Computed values

TiRh₅ (100) surface in Cmmm, t_film = 3.8 Å
functional: vdW-DF3-opt1
electronic density of states near the Fermi level (within about 0.2 eV): 1.797 states/eV per atom

Hf2PtGa2 in C2/m, (001) surface, 8.6 Å film
functional: HISS+SOC
electronic density of states near the Fermi level (within about 0.2 eV): 0.355 states/eV per atom